the first transition state in the aqueous cleavage of the Ge-Si bond of Ge(SiH3)2(OH)-SiH3 (a cluster model of SiGe) by OH⁻ with N(CH3)4⁺, 3 further explicit waters, etchant at 1 mol/L, its parts already together, associative path; at this point: Ge-O forms and H transfer by B3LYP-D4/C-PCM => d(Ge–Si) for the bond to the leaving group 2.398 Å, absolute value of the imaginary frequency 310 cm-1, r(Ge–O, forming) 2.752 Å, angle between the forming bond and the leaving-group bond 76 degrees
Ge(111), with one H on each top Ge atom, ordered monolayer of the alkyne C12H5F17 (Ge-H* + R-C≡CH → Ge-CH=CHR*, R = 1H,1H,2H,2H-perfluorodecyl), 3.61 molecules per nm², 2 per cell by rev-vdW-DF2 (remark: not checked against measurements) => energy of reaction per attached molecule starting from the unfunctionalised substrate and the gas (negative if downhill) -2.49 eV, reaction energy per unit area relative to the uncoated surface and gas-phase molecules (negative = favorable) -9.0 eV/nm²
4H-silicon carbide (P63mc), complex formed by a C antisite on the Si site and Mg at the Si position, 4H polytype, charge -1, spin 1/2, on the quasi-cubic site of Si and the quasi-cubic site of Si, about C1 symmetry, nucleus: C with 3 Si at 1.82 to 1.83 Å and 1 Mg at 2.08 Å, 3.42 Å from the atom with the most spin by HSE06 (remark: rough, as it's sensitive to the k-mesh) => isotropic ¹³C hyperfine coupling constant 5.26 MHz, ¹³C anisotropic hyperfine parameter b (A∥ = a + 2b) 2.95 MHz
monoclinic hafnia (P21/c), complex formed by W at the Hf position and interstitial H, charge +1, spin 1, about C1 symmetry by HSE06 => total net spin on hydrogen atoms 0.02 electrons, total net spin on hafnium atoms 0.05 electrons, total net spin on oxygen atoms 0.41 electrons, total net spin on tungsten atoms 1.53 electrons
LiF (100), ligand transfer F* + SiCl2(CH3)2 → Cl* + SiFCl(CH3)2, which hands Cl to a top Li atom (originally bonded to 5 F), 1.18 nm² cell by rev-vdW-DF2//r²SCAN+rVV10 (remark: not checked against measurements) => adsorption energy before reaction (negative if bound) -0.31 eV, energy change from the separated reactants to the products as adsorbed, desorption not included 0.46 eV, energy of reaction from isolated reactants to desorbed products, with the surface in its most stable structure found -0.06 eV
a free-standing (111) film of 5 cation layers cut from cubic (Fm-3m) ZrO2, with 2 × (O replaced by NH) on each face per 45 Å² cell by one-shot HSE06 on r²SCAN+rVV10 orbitals and geometries (remark: not checked against measurements; the film left that phase as it relaxed, and what it became depends on the search) => excess energy normalised to surface area, averaged over both sides, taking the crystal and free NH3 and H2O at 0 K as zero 1.528 J m⁻², total energy referenced to the monoclinic (P21/c) bulk crystal and isolated NH3 and H2O at T = 0 K 600.7 meV per cation
F⁻-induced cleavage of the Si-C bond of SiF3-CH2F in water (cluster model of an as-deposited or plasma-treated low-k film), 3 further explicit waters, etchant at 1 mol/L, associative path by B3LYP-D4/C-PCM (remark: this method missed its lab check) => Gibbs free energy at 25 °C of the upper point relative to the lower point (points taken from the ωB97M-V barrier) 132.0 kJ mol⁻¹
an N dangling bond (backed by three Ga) near the interface of HfO2 on GaN(0001), 1.2 Å into the GaN from interface 2, the N face, (000-1), of GaN against HfO2, total charge 0, reaction: N• + H2 → N-H + H by LC-ωPBE (remark: one path at one site in one model; the released atom ends up bonded, not free; the products have a lower arrangement; not checked against measurements) => back-reaction barrier, Eb,rev 2.61 eV, total-energy change from initial to final state -2.27 eV
monolayer boron phosphide on a polar monolayer of α-In2Se3-type Ga2Se3, 2×2 on √3×√3 cells, rotated by 30°, the polar layer strained to fit, as the polar layer's dipole switches from away from boron phosphide to toward it by HSE06 on r²SCAN+rVV10 geometries (remark: not checked against measurements) => change in the valence band offset (boron phosphide's edge minus the polar layer's) -1.273 eV, change in the conduction band offset (boron phosphide's edge minus the polar layer's) -1.847 eV, change in the mean electrostatic potential at boron phosphide's atoms relative to the polar layer's 1.280 V
rutile germania (P42/mnm), interstitial Sb, in the lowest form on its migration path by HSE06 (remark: a rival form or path lies close; not checked against measurements) => minimum principal component of the elastic dipole tensor, charge state +3, Fermi level at the valence band maximum (positive for expansion) 41.6 eV, middle of the three eigenvalues of the elastic dipole P, charge state q = +3, Fermi level pinned at the VBM, P > 0 for expansion 52.0 eV, largest principal elastic dipole component, q = +3, Fermi level referenced to and set at the VBM (positive sign for lattice dilation) 55.6 eV
the reaction N2H4* + I* → NH2NH* + HI* on Mo(110) precovered with 5.3 I per nm², 1.12 nm² cell by optB88-vdW//rev-vdW-DF2 (remark: not checked against measurements; the layer rearranges into a higher form than its reference, and a lower one may exist) => ΔEr (each adsorbed species calculated separately) 0.80 eV
hydroxylated (001) face of anatase-phase TiO2 bearing 4.7 terminal OH groups per square nanometer, C atom (in C4H9O; bonded to 3 H and C; one of 3 alike) of the adsorbed product of the step OH* + tBuOH → OtBu* + H2O, coverage 0.78 per nm² by HSE06 ΔSCF on r²SCAN+rVV10 geometries (remark: not checked against measurements; the real surface's full reconstruction is left out; the product may have lower forms) => core-level C 1s binding-energy shift (relative to C bonded to 3 H and C in gaseous tBuOH) -0.63 eV
bare (100)-oriented copper surface, Cl atom (bonded to 4 Cu of the surface) of the adsorbed product of the step SiH2Cl2 → SiH2Cl* + Cl*, coverage 0.99 per nm² by r²SCAN on r²SCAN+rVV10 geometries (remark: the product may have lower forms) => ground-state QTAIM charge of Cl -0.56 e, q_Bader(Cl) with the core hole (hole charge included) -0.05 e, gain in QTAIM electron population of the adsorbate due to the core hole (exaggerates the charge transfer) 0.54
Zr(NEtMe)4 adsorbed on β-Si3N4(0001) with 6.0 OH and 6.0 NH per nm², coverage 0.67 per nm², reacted: ZrC12H33N4 (with H from the surface, on O) by RPBE-D3//r²SCAN+rVV10 (remark: not checked against measurements; the surface is metastable, as it has a lower form; other products may be lower) => adsorption energy with surface reaction, referenced to the gas-phase molecule (exothermic negative) -1.86 eV
bare Co(0001), reacted GaCl3 (split into ClGa (on Co) and 2 × Cl (on Co)), coverage 1.19 per nm² by r²SCAN on r²SCAN+rVV10 geometries (remark: other products may be lower) => adsorbate-modified work function 5.37 eV
stibnite antimony sulfide, interstitial Ru by HSE06 (remark: a lower state may be missing; this method missed its lab check) => lowest charge state that is stable -4 e
the sixth transition state in the aqueous cleavage of the Ge-O bond of Ge(OH)3-OGe(OH)3 (a cluster model of GeO2) by oxalic acid, 3 further explicit waters, etchant at 1 mol/L, associative path; at this point: Ge-O breaks by B3LYP-D4/C-PCM (remark: the vibrations don't confirm a saddle) => d(Ge–O) for the bond to the leaving group 3.104 Å, absolute value of the imaginary frequency 30 cm-1
an interstitial O2 molecule in amorphous In-Ga-Zn oxide (In:Ga:Zn = 1:4:1), charge -2, as a peroxide ion, with O bonded to Ga at 1.90 Å, and O bonded to Ga at 2.01 Å, Ga at 2.04 Å, In at 2.22 Å by r2SCAN (remark: a learned potential made the glass) => O–O bond distance 1.492 Å, highest harmonic vibrational frequency of the defect atoms (host fixed) 824 cm-1, mean Bader charge on those oxygen atoms -0.71 e
Si-O bond-breaking step in wet etching of Al silicate by aqueous OH⁻ (cluster model SiF3-OAl(OH)2(H2O)), 3 further explicit waters, etchant at 1 mol/L, associative path by ωB97M-V/SMD//B3LYP-D4 (remark: this method missed its lab check; includes the metal's uptake of water; the metal may hold too few waters; forms with a further bridge, which can be much lower, were left out) => Gibbs energy ΔG at 25 °C of the third intermediate (an adduct) referenced to infinitely separated reactants -71.0 kJ mol⁻¹, Gibbs free energy of the product complex relative to the separated reactants at 25 °C -63.0 kJ mol⁻¹
boundary diffusion of the substitutional-Nb/Al-site-vacancy pair along the Σ3 (111) symmetric tilt boundary with [1-10] tilt axis in CsCl-type IrAl by r2SCAN (remark: not checked against measurements) => energy barrier to migration along [1-10] 2.26 eV, energy barrier to migration along [11-2] 2.26 eV, lowest activation energy for migration along the boundary minus that in the bulk -1.63 eV, migration barrier in the easiest direction minus the bulk's, plus the segregation energy -2.21 eV
orthorhombic Hf0.5Zr0.5O2 between TiN(111) electrodes with 5.6 more O per nm², O on N's site (3.5 Å into the electrode from the electrode's outer plane that the polarization points towards; nearest its centre are O at 0.0 Å, Ti at 2.2 Å and Ti at 2.2 Å) in a stack by PBEsol on r²SCAN geometries (remark: atoms' shifts narrowly missed their lab check; one small model of the interface; the oxide has a head-to-head domain wall) => initial-state contribution to the defect-induced Ti 2p binding-energy shift ΔEB, averaged over 5 atoms at a distance of 2.2 Å from the defect center -0.01 eV, defect-induced Ti 2p core-level binding-energy shift without final-state effects, for an individual atom 2.3 Å from the defect centre -0.03 eV, defect-induced N 1s core-level binding-energy shift without final-state effects, for an individual atom 2.9 Å from the defect centre 0.01 eV, initial-state contribution to the defect-induced N 1s binding-energy shift ΔEB, averaged over 9 atoms at a distance of 3.0 Å from the defect center 0.02 eV
BPSG with an atomic ratio B:P:Si = 3:2:14 (modeled as Si28B6P4O75), reaction B-O + HBr → B-Br + H-O of one molecule with one B-O bond, at one 1.38 Å bond picked for a low transition state, with the attacked B bonded to 3 O, and the leaving O to 1 B and 1 Si at an angle of 127° to the bond by r²SCAN+rVV10 (remark: barely checked against measurements; the glass is a bond-switching model; probably about 0.2 eV too low, to judge by coupled cluster on molecules) => ΔE‡ (relative to the separated gas molecule and glass) 0.68 eV, barrier height from the molecule's lowest-energy configuration adjacent to the bond 1.21 eV
NH2 adsorbed on Rh(111) precovered with 1.3 hfac per nm², 1.57 nm² cell, hfac: hexafluoroacetylacetonate by r²SCAN+rVV10//rev-vdW-DF2 (remark: the same calculation in rev-vdW-DF2 missed its lab check on clean surfaces; the slab's lower magnetic state isn't used) => E_f (vs. NH3(g), H2(g)) -0.80 eV
wurtzite aluminum nitride, Al antisite on the N site, net spin 2 μB at charge 0 and 1 μB at charge -1 by r2SCAN (remark: such values missed their lab check) => relaxation energy in charge state 0, from the equilibrium geometry of charge state -1 0.67 eV, S (q = 0, from the q = -1 geometry) 13, effective phonon energy ħΩ in charge state 0, along the 0/-1 configuration coordinate 41 meV, relaxation energy in charge state -1, from the equilibrium geometry of charge state 0 0.66 eV, S (q = -1, from the q = 0 geometry) 13, effective phonon energy ħΩ in charge state -1, along the 0/-1 configuration coordinate 41 meV